NiCuNa$_{2}$F$_{6}$ (P2$_{1}$/c)
functional: r²SCAN+U
splitting between the top valence band and the next same-spin band: 0.45 eV

C14H32B2MnO18 (P-1)
functional: r²SCAN+rVV10
splitting between the top valence band and the next same-spin band: 0.30 eV
energy distance to the opposite-spin VBM: 1.80 eV

RuK$_{3}$O$_{3}$ (Cmcm)
functional: r2SCAN
splitting between the top valence band and the next same-spin band: 0.32 eV

YCeNa$_{2}$Se$_{4}$ (P2/m)
functional: r²SCAN+rVV10
splitting between the top valence band and the next same-spin band: 1.53 eV
energy distance to the opposite-spin VBM: 1.55 eV

Li2Ca2IrO6 (C2/m)
functional: r2SCAN
splitting between the top valence band and the next same-spin band: 0.08 eV

VZr$_{15}$O$_{32}$ (P1)
functional: r²SCAN+U
splitting between the top valence band and the next same-spin band: 0.87 eV
energy distance to the opposite-spin VBM: 0.91 eV

CoZnRb$_{6}$O$_{5}$ (Cm)
functional: r²SCAN+U
splitting between the top valence band and the next same-spin band: 0.35 eV
energy distance to the opposite-spin VBM: 0.16 eV

EuSi$_{2}$O$_{2}$N$_{2}$ (P1)
functional: r2SCAN
splitting between the top valence band and the next same-spin band: 0.00 eV

GdCd$_{4}$O$_{10}$B$_{3}$ (Cm)
functional: r2SCAN
splitting between the top valence band and the next same-spin band: 0.06 eV

InSnVBr6 (P312)
functional: r²SCAN+U+rVV10
splitting between the top valence band and the next same-spin band: 0.46 eV

IrCa$_{2}$O$_{4}$ (Pbca)
functional: r2SCAN
splitting between the top valence band and the next same-spin band: 0.00 eV

Sn$_{2}$FeF$_{6}$ (P$\bar{1}$)
functional: r²SCAN+U+rVV10
splitting between the top valence band and the next same-spin band: 0.66 eV